{"formula": "monoclinic VMo2Se5Te", "sg": "Cm", "case": "freestanding sheet, 2 layers", "xc": "rVV10", "DOS near EF (about ±0.2 eV) [states/eV per atom]": 0.272, "spin polarisation in the vicinity of the Fermi level [%]": -16.14, "highest spin magnetic moment among all atomic sites [μ_B]": 0.671}
{"formula": "tetragonal In2ZnLaMg", "sg": "I-4m2", "case": "(100) surface plane, 4.5 Å film", "xc": "r²SCAN", "DOS near EF (about ±0.2 eV) [states/eV per atom]": 0.547}
{"formula": "tetragonal Bi2SnZn", "sg": "I-42d", "case": "(110) surface plane, 6.9 Å film", "xc": "GGA-PBEsol", "DOS near EF (about ±0.2 eV) [states/eV per atom]": 0.231}
{"formula": "Ti3FeRh2", "sg": "P4/mmm", "case": "(101) surface, 5.6 Å film", "xc": "GGA-PBEsol", "remark": "doubtful", "DOS near EF (about ±0.2 eV) [states/eV per atom]": 0.710}
{"formula": "tetragonal AlCu3Ni4", "sg": "I4/mmm", "case": "(100) surface plane, 7.2 Å film", "xc": "r²SCAN", "DOS near EF (about ±0.2 eV) [states/eV per atom]": 0.723}
{"formula": "monoclinic Mo5V2", "sg": "C2/m", "case": "(100) surface plane, 9.6 Å film", "xc": "r²SCAN", "DOS near EF (about ±0.2 eV) [states/eV per atom]": 0.850}
{"formula": "monoclinic NbTaGe4", "sg": "C2/m", "xc": "GGA-PBEsol", "DOS near EF (about ±0.2 eV) [states/eV per atom]": 0.284, "isotropic shear modulus μ (Hill approximation) [GPa]": 126.4, "E_VRH [GPa]": 299.9, "isotropic Poisson ratio (VRH)": 0.186, "polycrystalline P-wave velocity [km/s]": 5.780, "vt (polycrystal) [km/s]": 3.590}
{"formula": "tetragonal CuRu2O6", "sg": "P42/mnm", "case": "(100) surface plane, 4.5 Å film", "xc": "BEEF-vdW", "DOS near EF (about ±0.2 eV) [states/eV per atom]": 0.703}
{"formula": "hexagonal GaPd2Sc", "sg": "P63/mmc", "xc": "optB88-vdW", "DOS near EF (about ±0.2 eV) [states/eV per atom]": 0.630}
{"formula": "hexagonal Pb3ZnCa5", "sg": "P63/mcm", "case": "(10-10) surface plane, 8.1 Å film", "xc": "LDA", "DOS near EF (about ±0.2 eV) [states/eV per atom]": 0.963}
{"formula": "YNi2Al2", "sg": "I4/mmm", "xc": "HSE", "DOS near EF (about ±0.2 eV) [states/eV per atom]": 0.664}
{"formula": "GaNi3Mn", "case": "thin film exposing the (110) face, about 8 Å thick (on the ordered crystal's own axes)", "xc": "LDA", "DOS near EF (about ±0.2 eV) [states/eV per atom]": 0.938, "spin polarisation in the vicinity of the Fermi level [%]": 1.22, "highest spin magnetic moment among all atomic sites [μ_B]": 3.323}
{"formula": "orthorhombic RhGeO4", "sg": "Cmmm", "case": "(010) surface plane, 12.6 Å film", "xc": "r²SCAN", "DOS near EF (about ±0.2 eV) [states/eV per atom]": 0.490}
{"formula": "cubic Al12Si", "sg": "Im-3", "case": "(001) surface plane, 11.4 Å film", "xc": "rev-vdW-DF2", "DOS near EF (about ±0.2 eV) [states/eV per atom]": 0.409}
{"formula": "hexagonal Al3CuAu2Hf3", "sg": "P-62m", "xc": "optPBE-vdW", "DOS near EF (about ±0.2 eV) [states/eV per atom]": 0.386}
{"formula": "rhombohedral Sn2Pd4ScMg", "sg": "R-3m", "xc": "v2-sregTM", "DOS near EF (about ±0.2 eV) [states/eV per atom]": 0.437}